Computed values

In₂LiGeBr₅ (space group Cmc2₁, no. 36) | r²SCAN+rVV10 | nearest neighbours (Li–Br) 2.48 Å | nearest neighbours (Ge–Br) 2.60 Å | nearest neighbours (In–Br) 3.14 Å
SnInRh₃S₂ (space group R-3m, no. 166) | r2SCAN meta-GGA | states at the Fermi level 0.18 per eV per atom
NiGaO3 (space group P-1) | r²SCAN+U | elastic constant (C45) -6.7 GPa | elastic constant (C46) 6.0 GPa | elastic constant (C56) -9.5 GPa
NpSbTe₄ (space group C2/m, no. 12) | r²SCAN+rVV10 | sizes of spin moments (with spin-orbit coupling, Np) 3.09 μB
YbSe₄Cl₆ (space group P-1, no. 2) | r²SCAN+rVV10 | sizes of spin moments (with spin-orbit coupling, Yb) 0.63 μB
Cu₅Mg (space group R32, no. 155) | r2SCAN meta-GGA | field gradient Vzz (Mg) 0.22 ×10²¹ V/m² | field gradient's asymmetry (Mg) 0.00 | quadrupole coupling size (Mg) 1.07 MHz | highest NQR line (Mg) 0.321 MHz
CrCoNiO₄ (space group P4₁, no. 76) | r²SCAN+U | hole mass (in the ab plane) 7.3 m_e | hole mass (along c) 4.8 m_e
Co₂CrTi₃P₆O₂₄ (space group R3, no. 146) | r²SCAN+U | mean Bader charge (Co) 1.52 e | mean Bader charge (Cr) 2.02 e | mean Bader charge (Ti) 2.38 e | mean Bader charge (P) 3.91 e | mean Bader charge (O) -1.48 e
Ni₉Mg₃GeC₂ (space group P-3m1, no. 164) | r2SCAN meta-GGA | field gradient Vzz (Ge) -16.3 ×10²¹ V/m² | field gradient's asymmetry (Ge) 0.00 | quadrupole coupling size (Ge) 77.3 MHz | highest NQR line (Ge) 12.9 MHz | field gradient Vzz (C) -0.27 ×10²¹ V/m² | field gradient's asymmetry (C) 0.00
Zr5Pd9P7 (space group Amm2) | r2SCAN meta-GGA | interband ε2 (3 eV) 14 | interband ε2 (5 eV) 9.1
Cu₃ZnP₄O₁₄ (space group P2₁/c, no. 14) | r2SCAN meta-GGA | bulk over shear modulus 1.35 | longitudinal sound speed 5.31 km/s | transverse sound speed 3.24 km/s | mean sound speed 3.58 km/s | Debye temperature 477 K | minimum lattice thermal conductivity 1.3 W/(m K)
MgNbRuIr (space group F-43m) | r2SCAN meta-GGA | permittivity at 633 nm (ε1) 12 | permittivity at 633 nm (ε2) 30
Rb3Ca(AsO4)2 (space group C2/m) | r²SCAN shifted to the HSE06 gap | refractive index at 589 nm (along b) 1.66 | refractive index at 589 nm (at 21° from c) 1.68 | refractive index at 589 nm (at 29° from a) 2.31
OsCaBr₆ (space group C2/m, no. 12) | r²SCAN+rVV10 | calculated least direct gap 0.47 eV | calculated band gap with spin-orbit coupling 0.22 eV
C₅H₆N₂O₄ (space group C2/c, no. 15) | r²SCAN+rVV10 | bulk modulus 16 GPa
SrUP2S8 (space group P42/mbc) | r²SCAN+rVV10 | magnetisation 0.080 T
CuBa₂PO (space group P2₁/m, no. 11) | r2SCAN meta-GGA | energy of formation -1.57 eV per atom
Al₂CaBa₂Sb₄ (space group C2/m, no. 12) | r²SCAN+rVV10 | electrons per atom (filled shells, Ba 5p) 6.0 | band centre from the valence band top (filled shells, Ba 5p) -14.06 eV | electrons per atom (filled shells, Al 3p) 2.0 | electrons per atom (filled shells, Sb 5s) 1.6 | band centre from the valence band top (filled shells, Sb 5s) -9.05 eV | electrons per atom (filled shells, Sb 5p) 4.3
Bi₃Au₈Sr (space group P3m1, no. 156) | r2SCAN meta-GGA | interband ε2 (0.5 eV) 55 | interband ε2 (0.75 eV) 43 | interband ε2 (1 eV) 40 | interband ε2 (1.25 eV) 50 | interband ε2 (1.5 eV) 41 | interband ε2 (2 eV) 29
PtRb₂Cl₆ (space group Fm-3m, no. 225) | r²SCAN+rVV10 | mean Bader charge (Rb) 0.87 e | mean Bader charge (Pt) 1.07 e | mean Bader charge (Cl) -0.47 e
MgScGaCl6 (space group P-31c) | r²SCAN+rVV10 shifted to the HSE06 gap | refractive index at 589 nm (across c) 1.91 | refractive index at 589 nm (along c) 1.92
Pu₂URb₃Te₆ (space group C2/m, no. 12) | r²SCAN+rVV10 | energy above hull 1 meV/atom | cohesive energy 3.97 eV/atom | density 6.24 g/cm³
RuYF₆ (space group R-3, no. 148) | r2SCAN meta-GGA | net moment 0.12 μB per atom
LaAg(SeO4)2 (space group P-1) | r2SCAN meta-GGA | elastic constant (C24) -5.7 GPa | elastic constant (C25) -1.4 GPa | elastic constant (C26) 6.7 GPa | elastic constant (C34) -9.2 GPa | elastic constant (C35) 3.7 GPa | elastic constant (C36) 8.0 GPa